DFT results

compound  system  method  remark  Bader charge on W in the ground state [e]  q<sub>Bader</sub>(W) with the core hole (hole charge included) [e]  spread of the W 4f7/2 initial-state shifts across like atoms (highest minus lowest) [eV]
bare W(110)  surface W atom (bonded to 10 W, and to 2 C and Co of the adsorbate; 0.1 Å below the adsorbate-free surface's top heavy atom; one of 2 alike) beside the adsorbed product of the step CCTBA → CO* + C11H10Co2O5* (CCTBA dissociates at its Co-C bond), coverage 0.88 per nm²  r2SCAN on r2SCAN+rVV10 geometries  the product may have lower forms  0.45  -0.15  0.30